amorphous ternary oxide containing indium and zinc in a mole ratio of 1 to 3, O atom (bonded to 2 In and 2 Zn; 2.95 Å from the defect) at interstitial H (charge -1; as a hydroxyl; nearest metals Zn at 2.2 Å, In at 2.4 Å, Zn at 2.5 Å, In at 2.6 Å and Zn at 2.6 Å) by LAK on r2SCAN geometries (remark: such values missed their lab check; a learned potential made the glass; it may ionize in a larger cell; metals trap two of the electrons, and in HSE06 such forms are almost never as stable as charge +1; includes a lasting rearrangement of the glass) -> ¹⁷O quadrupolar coupling constant C_Q 1.73 MHz
polar orthorhombic ZrO₂ whose cation sites are 3.12% Gd and 3.12% Sc, with 1.56% of the O sites vacant to compensate, stress-free, one quasi-random Zr30GdScO63 cell, uniform polarization reversal with oxygen crossing the cation planes, through Pbcm by DFT (r2SCAN) (remark: not checked against measurements) -> energy barrier for polarization reversal 142.7 meV per formula unit, energy difference between the reversed and initial states at fixed dopant positions 2.8 meV per formula unit, c-axis spontaneous polarization, half the polarization change on switching 67.4 μC cm⁻²
polar o-HfO₂ co-doped on the cation sublattice with Sc (12.5%) and Ta (12.5%), stress-free, one quasi-random Hf24Sc4Ta4O64 cell, uniform polarization reversal through the tetragonal structure by HSE06 on r2SCAN+rVV10 geometries (remark: not checked against measurements; the tetragonal structure is distorted) -> energy barrier for polarization reversal 75.4 meV per formula unit
cubic cadmium(II) sulfide (F4̄3m), Cd-site In (In_{Cd}), in the growth that favours it most, with chemical potentials relative to the elements of 0 eV for In and -0.21 eV for Cd by r2SCAN with HSE06 band edges (remark: not checked against measurements) -> formation energy in the +1 charge state with the Fermi level at the valence band maximum -1.70 eV, E_form (E_F at midgap) -0.65 eV
scission of TiCl₂* into TiCl* and Cl* on γ-TiAl(110) terminated by Al by optB88-vdW//rev-vdW-DF2 (remark: the same calculation in rev-vdW-DF2 missed its lab check) -> activation energy from the adsorbed reactant 0.87 eV
OSG (SiCOH) with two methyl groups per three Si atoms (modeled as Si₂₇C₁₈O₄₅H₅₄), one He atom, at one cell's lowest site, centred 2.96 Å from the nearest atom of the undisturbed glass, closest contact He to O 2.98 Å by rev-vdW-DF2 on r2SCAN+rVV10 geometries (remark: not checked against measurements; the glass is a bond-switching model) -> E_sol (vs. free gas, < 0 if bound) -0.05 eV
reaction Ru(acac)2(CO)2* → Ru(CH3C(O)CC(CH3)O)(acac)(CO)2* + H* on Ru/Si-terminated CsCl-type RuSi(110), acac: acetylacetonate by optB88-vdW//rev-vdW-DF2 (remark: the same calculation in rev-vdW-DF2 missed its lab check) -> activation energy from the adsorbed reactant 1.07 eV, transition-state energy relative to the gas-phase reactant 0.00 eV
gas-phase reaction Ni(dmamp)2 + H2 → NiH(dmamp) + Hdmamp, dmamp: 1-dimethylamino-2-methyl-2-propoxo by ωB97M-V//PBE0-D3(BJ) (remark: not checked against measurements; a ground state's spin is unsure) -> reaction enthalpy at 298 K 156.6 kJ mol⁻¹, Gibbs free energy of reaction at 298 K and 1 bar 118 kJ mol⁻¹, Gibbs free energy of reaction at 500 K and 1 bar 93 kJ mol⁻¹, Gibbs free energy of reaction at 700 K and 1 bar 68 kJ mol⁻¹
sinoite (disilicon dinitride oxide), N-site B (B_{N}) by DD-RSH-CAM -> PL band width W(300 K) for hole capture by the -1 state 0.72 eV
amorphous InGaZnO4 (cooled at 3 K/ps), Ga atom (with a share of the trapped electrons; neighbours O at 1.90, 1.91 and 1.93 Å; nearest metal Zn at 2.38 Å; 2.76 Å from the defect) at interstitial H (charge -1; as a hydroxyl; nearest metals Zn at 2.5 Å, Ga at 2.7 Å, Ga at 2.8 Å, Zn at 2.8 Å and In at 2.9 Å) by DFT (r2SCAN) (remark: such values missed their lab check; a learned potential made the glass; metals trap two of the electrons, and in HSE06 such forms are almost never as stable as charge +1) -> ⁷¹Ga QCC (C_Q) -18.7 MHz, EFG asymmetry parameter η 0.64
hydroxylated m-ZrO₂(1̄11) with 4.5 bridging OH/nm², reaction O-H* + MoO2Cl2 → O-MoO2Cl* + HCl at a full inhibitor layer of butanal (bound by butanal + H* → C4H9O*; 3.0 per nm²), 1.33 nm² cell, gas at 10 Pa by transition-state theory on r2SCAN+rVV10 (remark: not checked against measurements; a lower path may exist; from a constrained structure, not a true saddle; other bonds change too; the top may be a constrained point on the way into the layer; with estimated vibrations) -> log10 of the site-normalised net rate (s⁻¹) at 250 °C, parallel reactions not considered 2.7, log10 of the site-normalised net rate (s⁻¹) at 400 °C, parallel reactions not considered 1.9, log10 of the site-normalised net rate (s⁻¹) at 550 °C, parallel reactions not considered 1.4
Al/Sc-terminated Al₃Sc(111): AlH₂(N(CH₃)₃)* -> AlH(N(CH₃)₃)* + H* by r2SCAN+rVV10//rev-vdW-DF2 (remark: this method puts whole depositions too far uphill) -> ΔE_rxn (species adsorbed separately) -0.12 eV
single oxygen atom substituted into the ruthenium lattice 4.4 Å beneath the (101̄1) face, O relaxes off the site by BEEF-vdW on rescaled rev-vdW-DF2 geometries (remark: the same calculation in rev-vdW-DF2 missed its lab check on pure metals) -> substitution energy of O for Ru (O referenced to gas-phase H₂O minus H₂, Ru to solid Ru) 3.86 eV
gaseous Te(OH)(OMe)⁻, doublet, anion of: hydroxo(methoxo)tellurium by ωB97X-D3(BJ) -> Hirshfeld charge of the tellurium atom -0.12 e, charge on the hydroxy group from Hirshfeld population analysis -0.39 e, Hirshfeld (stockholder) charge of coordinated methoxide -0.48 e, Hirshfeld spin density on Te 0.78, sum of Hirshfeld spin populations on O and H of the hydroxo ligand 0.10, Hirshfeld ρ_spin(OCH₃) 0.12
SO₂ adsorption complex on clean Mo(110), coverage 0.89 per nm², reacted: split into 2 × O (on Mo) and S (on Mo), 2 S-O bonds opened by r2SCAN+rVV10 (remark: this method missed its lab check; other products may be lower) -> reaction energy for chemisorption from the gas, with reaction at the surface (negative = exothermic) -9.20 eV
TiO₂(110) (rutile, initially clean) following 1:2 O-to-F exchange of 7.8 O/nm², 1.15 nm² cell by RPBE//r2SCAN+rVV10 (remark: a rebuilt layer, which a real surface needn't reach; sensitive to the slab's thickness) -> vacuum level shift relative to the unmodified surface, referenced to the electrostatic potential deep in the slab 1.41 eV
wurtzite GaN (P63mc), Fe on Ga's site, net spin 5 μB at charge 0 and 4 μB at charge -1 by HISS (remark: this level is far from its measurements) -> generalized coordinate change ΔQ, charge states 0/-1 0.91 amu^½ Å, peak atomic displacement for the 0/-1 charge-state pair 0.09 Å
the gas-phase dissociative ionization e⁻ + HfF4(C2H4) → HfF3(C2H4) + F⁺ + 2 e⁻ by PBE0-D3(BJ)//ωB97X-D3(BJ) (remark: not checked against measurements) -> minimum energy thermochemically required for the reaction at 0 K 23.24 eV
the reaction SiClN(C(CH3)(NCH3))(CH3)* → Me-amd* + SiCl* on Si-terminated CoSi2(111), Me-amd: N,N'-dimethylacetamidinate by rev-vdW-DF2 (remark: not checked against measurements) -> ΔE_rxn (species adsorbed separately) 0.21 eV
amorphous multicomponent oxide with In, Ga and Zn cations in a mole ratio of 4:1:1, In atom (bonded to 6 O at 2.07 to 2.50 Å), defect-free, quenched sample 2 by LAK on r2SCAN geometries (remark: such values missed their lab check, which had only other elements; a learned potential made the glass) -> ¹¹⁵In quadrupole coupling C_Q (eQV_zz/h) 181 MHz
gas-phase reaction Ir(Me-amd)(cod) + NH3 → Ir(NH2)(cod) + HMe-amd, Me-amd: N,N'-dimethylacetamidinato, cod: 1,5-cyclooctadiene by transition-state theory on r2SCAN-D4//PBE0-D3(BJ) (remark: not checked against measurements; the saddle lies below the separated products; a species has a lower, rearranged form; the reactants first form a complex; the barrier from the reactants' complex may be much higher) -> base-10 logarithm of the per-molecule reaction rate in s⁻¹ at 200 °C and p(co-reactant) = 100 Pa -7.4, base-10 logarithm of the per-molecule reaction rate in s⁻¹ at 300 °C and p(co-reactant) = 100 Pa -4.4, base-10 logarithm of the per-molecule reaction rate in s⁻¹ at 400 °C and p(co-reactant) = 100 Pa -2.4
rutile TiO₂ with 2 Ti replaced by Y and 1 oxygen vacancy in a supercell of 8 formula units, lowest arrangement found, (101) film clamped to the lattice of IrO2, space group P1, the ideal rutile cell's axes, single domain at 0 K and fixed strain by DFT-PBEsol (remark: the same calculation in r2SCAN+rVV10 missed its lab check; the rutile cell is partly reconstructed; the cell is polar, so this may be a frozen ferroelectric's response; undoped rutile TiO2 comes out much too soft) -> through-thickness large-signal dielectric constant κ for a ±1 MV/cm field swing 50.5, induced polarization along the film normal at E = 1 MV/cm (stiffer bias polarity) 4.30 μC cm⁻², energy stored per unit volume at a through-thickness field of 1 MV/cm of the stiffer polarity 2.12 J/cm³
beta-trisilicon tetranitride (P6₃/m), Si-site Sc (Sc_{Si}), charge -1 by DFT (r2SCAN) -> on-site IFC of Sc (softest axis) 20.2 eV/Å², on-site force constant of Sc along the intermediate principal axis 25.2 eV/Å², maximum principal value of the onsite force-constant tensor Φ_ii of the scandium atom 30.8 eV/Å²
amorphous SiO2 with 4.1 OH per nm², tetrakis(dimethylamido)hafnium adsorbed on a full inhibitor layer of benzotriazole (bound by benzotriazole + OH* → C6H4N3* + H2O; 2.1 per nm²), less one molecule per cell,, 1.45 nm² cell, gas at 10 Pa by transition-state theory on rev-vdW-DF2//r2SCAN+rVV10 (remark: not checked against measurements; one patch of a glass that a learned potential made; the reference layer relaxed to a lower form; the slab has a lower form; with estimated vibrations) -> log10(equilibrium coverage) of the molecularly adsorbed species at 250 °C, as a fraction of sites and with reactions neglected -10.2